1. half-Heusler ZrRuTe, +0.8% strain applied along the [111] axis: r²SCAN total energy per atom referenced to zero strain 0.650 meV atom⁻¹, uniaxial stress σ (positive in tension) 1.315 GPa
2. anhydrite (CaSO4) [Cmcm], +0.8% uniaxial strain along [100]: PET-OMat-S (machine-learned potential) total energy per atom referenced to zero strain 0.244 meV atom⁻¹, uniaxial stress σ (positive in tension) 0.756 GPa
3. SrGeF6 [Fm-3m], +2.4% biaxial strain in the (111) plane: SevenNet-0 (machine-learned potential) total energy per atom referenced to zero strain 2.693 meV atom⁻¹, average in-plane normal stress (+ tensile, − compressive) 0.958 GPa
4. Cs<sub>2</sub>GeCl<sub>5</sub>I [I4mm], (110) in-plane biaxial strain of -0.75%: GGA-PBEsol total energy per atom referenced to zero strain 0.206 meV atom⁻¹, average in-plane normal stress (+ tensile, − compressive) -0.141 GPa
5. Cs<sub>4</sub>BaSr<sub>3</sub>Bi<sub>4</sub> [I-42m], +1.6% biaxial strain in (001), no Poisson relaxation: r²SCAN total energy per atom referenced to zero strain 2.433 meV atom⁻¹, average in-plane normal stress (+ tensile, − compressive) 0.453 GPa
6. hexagonal cadmium selenide, -1.5% strain applied along the [11-20] axis: SOGGA total energy per atom referenced to zero strain 0.913 meV atom⁻¹, uniaxial stress σ (positive in tension) -0.623 GPa
7. LaIrH6 [R-3m], +2.4% biaxial strain in the (11-20) plane, other dimensions held: r²SCAN+D3(BJ) total energy per atom referenced to zero strain 5.715 meV atom⁻¹, average in-plane normal stress (+ tensile, − compressive) 3.944 GPa
8. NaH<sub>3</sub>N<sub>3</sub>C<sub>3</sub>O<sub>3</sub>Cl [R3m], -2.25% biaxial strain in (0001), no Poisson relaxation: PET-OMat-S (machine-learned potential) total energy per atom referenced to zero strain 3.148 meV atom⁻¹, average in-plane normal stress (+ tensile, − compressive) -1.593 GPa
9. Cs<sub>2</sub>ZrBr<sub>5</sub>I [I4mm], (100) in-plane biaxial strain of -0.8%: SevenNet-l3i5 (machine-learned potential) total energy per atom referenced to zero strain 0.263 meV atom⁻¹, average in-plane normal stress (+ tensile, − compressive) -0.130 GPa
10. Sr3V2O8 [R-3m], -2.4% biaxial strain in the (0001) plane: GGA-PBEsol total energy per atom referenced to zero strain 6.963 meV atom⁻¹, average in-plane normal stress (+ tensile, − compressive) -3.512 GPa
11. zinc-blende CdS [F-43m], +2% uniaxial strain along [110], other dimensions held: r²SCAN total energy per atom referenced to zero strain 2.372 meV atom⁻¹, uniaxial stress σ (positive in tension) 1.761 GPa
12. Al<sub>3</sub>PAs<sub>2</sub> [I-4m2], +2% biaxial strain in (001), no Poisson relaxation: PBEsol+D3 total energy per atom referenced to zero strain 9.206 meV atom⁻¹, average in-plane normal stress (+ tensile, − compressive) 3.276 GPa
13. SnGe<sub>3</sub> [P-4m2], (001) in-plane biaxial strain of -0.5%: GFN1-xTB (tight binding) total energy per atom referenced to zero strain 0.361 meV atom⁻¹, average in-plane normal stress (+ tensile, − compressive) -0.436 GPa
14. Mg<sub>3</sub>Te<sub>2</sub>S [Cc], (001) in-plane biaxial strain of -0.75%: r²SCAN total energy per atom referenced to zero strain 0.852 meV atom⁻¹, average in-plane normal stress (+ tensile, − compressive) -0.620 GPa
15. SnSi2 [I41/amd], -2.25% biaxial strain in the (001) plane: GFN1-xTB (tight binding) total energy per atom referenced to zero strain 7.988 meV atom⁻¹, average in-plane normal stress (+ tensile, − compressive) -2.270 GPa
16. InSbS<sub>3</sub> [Cmc2<sub>1</sub>], -2.4% strain applied along the [010] axis: PBEsol+D3(BJ) total energy per atom referenced to zero strain 2.659 meV atom⁻¹, uniaxial stress σ (positive in tension) -1.650 GPa
17. Li<sub>2</sub>HgSnSeTe<sub>3</sub> [Cm], +2.4% strain applied along the [010] axis: GGA-PBEsol total energy per atom referenced to zero strain 1.991 meV atom⁻¹, uniaxial stress σ (positive in tension) 0.875 GPa
18. Zn<sub>5</sub>Se<sub>3</sub>STe [Cm], (001) in-plane biaxial strain of +2%: LDA total energy per atom referenced to zero strain 4.936 meV atom⁻¹, average in-plane normal stress (+ tensile, − compressive) 1.759 GPa
19. NaCl-type strontium selenide, (001) in-plane biaxial strain of -3.6%: AM05 total energy per atom referenced to zero strain 30.76 meV atom⁻¹, average in-plane normal stress (+ tensile, − compressive) -5.049 GPa
20. Cs<sub>2</sub>SeI<sub>4</sub> [I4/mmm], (001) in-plane biaxial strain of -1.2%: CHGNet 0.3.0+D3(BJ) (machine-learned potential) total energy per atom referenced to zero strain 0.425 meV atom⁻¹, average in-plane normal stress (+ tensile, − compressive) -0.087 GPa
21. InGa2BAs4 [R3m], -0.8% biaxial strain in the (0001) plane: GFN1-xTB (tight binding) total energy per atom referenced to zero strain 0.986 meV atom⁻¹, average in-plane normal stress (+ tensile, − compressive) -0.988 GPa
22. MgAg<sub>2</sub>SiSe<sub>4</sub> [I-42m], under uniaxial strain of +3% in the [001] direction, other dimensions fixed: GGA-PBEsol total energy per atom referenced to zero strain 4.689 meV atom⁻¹, uniaxial stress σ (positive in tension) 2.007 GPa
23. SrIn2I4 [C2/m], -2.4% biaxial strain in the (010) plane, other dimensions held: rVV10 total energy per atom referenced to zero strain 5.041 meV atom⁻¹, average in-plane normal stress (+ tensile, − compressive) -0.867 GPa
24. AlB<sub>4</sub>N<sub>5</sub> [R3m], (0001) in-plane biaxial strain of -1%: r²SCAN total energy per atom referenced to zero strain 3.887 meV atom⁻¹, average in-plane normal stress (+ tensile, − compressive) -8.695 GPa